{"formula": "a-In-Sn-Zn-O with an In:Sn:Zn atomic ratio of 3:1:2", "xc": "DD-PBE0", "remark": "a learned potential made the glass; not checked against measurements", "ε∞": 3.98}